DFT results

| crystal | symmetry | theory | result | experiment |
|---|---|---|---|---|
| MnTi3N4 | Pm-3m | r2SCAN | crystallographic density Dx 5.60 g cm⁻³; cohesive energy Ec 6.16 eV atom⁻¹; electronic density of states at the Fermi level N(EF) 0.38 per eV per atom | - |
| trigonal Rb2LiVCl6 | P-3m1 | r2SCAN+rVV10 | crystallographic density Dx 2.98 g cm⁻³; ΔE vs. competing phases -14 meV per atom; cohesive energy Ec 3.70 eV atom⁻¹ | - |
| tetragonal Ca2MgMn2P2O2 | I4/mmm | r2SCAN | crystallographic density Dx 3.70 g cm⁻³; cohesive energy Ec 4.64 eV atom⁻¹ | - |
| Co3Be4B3 | P63mc | PBE | crystallographic density Dx 5.07 g cm⁻³; cohesive energy Ec 5.16 eV atom⁻¹; electronic density of states at the Fermi level N(EF) 0.08 per eV per atom | - |
| rhombohedral NaNdS2 | R-3m | r2SCAN+rVV10 | crystallographic density Dx 4.01 g cm⁻³; ΔE vs. competing phases -72 meV per atom | - |
| double perovskite Cs2CuInBr6 | - | r2SCAN+rVV10 | crystallographic density Dx 5.01 g cm⁻³; ΔE vs. competing phases 19 meV per atom; cohesive energy Ec 3.06 eV atom⁻¹ | - |
| Co(HF2)F | C2/c | r2SCAN | crystallographic density Dx 3.53 g cm⁻³; cohesive energy Ec 3.89 eV atom⁻¹ | - |
| monoclinic barium calcium carbonate | C2 | r2SCAN | crystallographic density Dx 3.47 g cm⁻³; ΔE vs. competing phases 60 meV per atom; cohesive energy Ec 6.02 eV atom⁻¹ | BaCa(CO3)2 (barytocalcite, P21/m): density 3.66 g/cm³ (measured specific gravity, natural mineral) |
| tetragonal CeMg8Ni | P4/m | r2SCAN | crystallographic density Dx 2.98 g cm⁻³; ΔE vs. competing phases 103 meV per atom; cohesive energy Ec 2.22 eV atom⁻¹; electronic density of states at the Fermi level N(EF) 0.66 per eV per atom | - |
| KNi2P2 | I4/mmm | PBE | crystallographic density Dx 3.82 g cm⁻³; ΔE vs. competing phases -25 meV per atom; cohesive energy Ec 3.98 eV atom⁻¹; electronic density of states at the Fermi level N(EF) 0.51 per eV per atom | - |
| monoclinic KAgO2 | C2/m | r2SCAN | crystallographic density Dx 4.57 g cm⁻³; ΔE vs. competing phases 14 meV per atom; cohesive energy Ec 3.12 eV atom⁻¹ | - |
| tetragonal Y4Cu3O4Se4 | P-42m | PBE | crystallographic density Dx 5.85 g cm⁻³; ΔE vs. competing phases 31 meV per atom; cohesive energy Ec 5.44 eV atom⁻¹; electronic density of states at the Fermi level N(EF) 0.36 per eV per atom | - |